## SrRuIrGa2 [I-4m2], (1 0 0) slab, 8.5 Å film
HSE03 results
work function: 3.85 eV

## NaLiCuAs [Ama2]
SOGGA results
volume: 18.0 Å^3/atom

## L12 Pt3Ag, Sc atom occupying an Ag lattice site, 1 in 8
DFT (r2SCAN) results
ΔE_sub: -4.54 eV

## Ni4InSb [Cmcm], (110) surface, 10.9 Å film
vdW-DF-C09 results
N(E) within ~0.2 eV of EF: 0.734 states/eV per atom